Simulation summary

cyclo[C(C(C)(CH2))CH(O)CHC(C)CHCH]/Ru(0001) adsorption system was studied in optB88-vdW//rev-vdW-DF2 (remark: the same calculation in rev-vdW-DF2 missed its lab check), where its formation energy (against CH4(g), H2O(g) and H2(g)) equals 9.90 eV.